Simulation summary

Crystal; Space group; Case; Theory; Remark; Result
Cu5NiPt2; I4/mmm, #139; +2% biaxial strain parallel to (100); r2SCAN meta-GGA; doubtful: the average over energy may be far from the value at the Fermi level itself, and can even change the other way; density of states within about 0.2 eV of the Fermi level 0.651 states/eV per atom
CoErZn; Imma, #74; -; MGGAC; -; magnetic moment 1.4 μB/atom
CdZrN2; R-3m; -; AM05; without LO-TO splitting; highest zone-center phonon 583 cm-1
PtRu2Y3; P4/mmm, #123; at the lattice parameters of Y3Ru2Ni; DFT-LDA; -; density of states within about 0.2 eV of the Fermi level 0.364 states/eV per atom
Cu3Nb; P4/mmm, #123; -; SG4; -; formation energy 0.1 eV/atom
Hg3Mg3Se4Te2; P3m1, #156; -; r2SCAN meta-GGA; doubtful: the gap is so narrow that the bands may be crossed or inverted; theoretical band gap 0.1 eV
CaAg2La; Fm-3m; -; r2SCAN meta-GGA; -; formation energy -0.3 eV/atom
RuTi3; Immm, #71; -2% biaxial strain parallel to (001); DFT (PBEsol); -; "density of states within about 0.2 eV of the Fermi level 1.101 states/eV per atom; mean Fermi velocity 2.804 10⁵ m/s; energy relative to the unstrained cell 11.45 meV/atom; mean in-plane stress, positive in tension -6.171 GPa"